Computed values

Q: What does r²SCAN give for ordered Cr-for-Cu substitution (1 per 16 Cu sites) in Cu (space group Fm-3m, no. 225) (neutral Cu15Cr cell of symmetry Im-3m, in tension along [110], other stresses relaxed)?
A: The length of the most stretched Cu–Cu bond at 0% tensile strain is 2.520 Å, the length of the most stretched Cu–Cu bond at 1% tensile strain is 2.549 Å, the length of the most stretched Cu–Cu bond at 2.5% tensile strain is 2.594 Å, the length of the most stretched Cu–Cu bond at 5% tensile strain is 2.672 Å, the length of the most stretched Cu–Cu bond at 6.2% tensile strain is 2.710 Å and the length of the most stretched Cu–Cu bond at 7.5% tensile strain is 2.751 Å.